First-principles data

Q: What does r2SCAN+D3(BJ) give for a sheet of Be2H3BO5 (P1) (1 layer) (remark: doubtful)?
A: The electron affinity is 0.52 eV.

Task: estimate the HISS result for a neutral Si vacancy defect in tetragonal NbTi₂Si₂ (P4/mbm, No. 127) (supercell size: 30 atoms).
Answer: density of states within about 0.4 eV of the Fermi level 0.416 states/eV per atom

Q: What does DFT-PBEsol give for Bi on the Sb site in rhombohedral YLaSbTe (R3m, No. 160) (1 out of 7)?
A: The substitution energy is 0.53 eV.

Q: What does DFT-PBEsol give for a (10-10) film of TaCrAlC (about 8 Å thick (on the ordered crystal's own axes))?
A: The lattice constant a is 2.970 Å, the lattice constant b is 13.13 Å, the mean distance to the nearest neighbour is 2.154 Å and the height between the outermost atoms is 6.651 Å.